BaCuGe$_{3}$ in I4mm by r²SCAN → density of states within about 0.2 eV of the Fermi level 0.197 states/eV per atom, Drude plasma energy (mean over directions) 4.895 eV, Drude plasma energy (in the basal plane) 5.803 eV, Drude plasma energy (along c) 2.128 eV, resistivity times mean free path, ρλ (mean over directions) 22.23 10⁻¹⁶ Ω m², resistivity times mean free path, ρλ (in the basal plane) 16.21 10⁻¹⁶ Ω m²
Cu in Fm$\bar{3}$m by MN12-L → density of states within about 0.2 eV of the Fermi level 0.284 states/eV per atom, mean Fermi velocity 11.47 10⁵ m/s
Ta$_{2}$Ge in I4/mmm by r²SCAN → density of states within about 0.2 eV of the Fermi level 0.415 states/eV per atom, mean Fermi velocity 5.776 10⁵ m/s, Drude plasma energy (mean over directions) 4.927 eV, Drude plasma energy (in the basal plane) 4.596 eV, Drude plasma energy (along c) 5.529 eV, resistivity times mean free path, ρλ (mean over directions) 14.07 10⁻¹⁶ Ω m²
WRu$_{2}$Ni in I4/mmm by HISS → density of states within about 0.2 eV of the Fermi level 0.721 states/eV per atom, mean Fermi velocity 5.318 10⁵ m/s
Nb$_{2}$BP in P6$_{3}$/mmc by HSE → density of states within about 0.2 eV of the Fermi level 0.230 states/eV per atom, shear modulus (Hill average) 154.0 GPa, Young's modulus (Hill average) 376.4 GPa, elastic constant C11 368.0 GPa, elastic constant C12 129.8 GPa, elastic constant C13 153.2 GPa
Sc$_{2}$TeS in P6$_{3}$/mmc, at the lattice parameters of Y$_{2}$TeS by GGA-PBEsol → density of states within about 0.2 eV of the Fermi level 0.432 states/eV per atom
HfTaZn$_{2}$ in P4/mmm by optB88-vdW → density of states within about 0.2 eV of the Fermi level 0.641 states/eV per atom, mean Fermi velocity 4.281 10⁵ m/s
CaTi2Ir3 in P4/mmm by r²SCAN → density of states within about 0.2 eV of the Fermi level 0.493 states/eV per atom
Nb$_{6}$CN$_{2}$ in P$\bar{3}$1m by BLYP → density of states within about 0.2 eV of the Fermi level 0.395 states/eV per atom
NbNiSi in I4/mmm by r²SCAN → density of states within about 0.2 eV of the Fermi level 0.647 states/eV per atom, Drude plasma energy (mean over directions) 3.410 eV, Drude plasma energy (in the basal plane) 3.086 eV, Drude plasma energy (along c) 3.979 eV, resistivity times mean free path, ρλ (mean over directions) 14.58 10⁻¹⁶ Ω m², resistivity times mean free path, ρλ (in the basal plane) 18.23 10⁻¹⁶ Ω m²
LuLaC2 in R-3m by r²SCAN+rVV10 → density of states within about 0.2 eV of the Fermi level 1.202 states/eV per atom
MnCo$_{2}$Zn$_{4}$ in R$\bar{3}$m by GGA-PBEsol → density of states within about 0.2 eV of the Fermi level 0.475 states/eV per atom, spin polarisation near the Fermi level 15.30 %, shear modulus (Hill average) 49.91 GPa, Young's modulus (Hill average) 133.8 GPa, elastic constant C11 277.7 GPa, elastic constant C12 117.0 GPa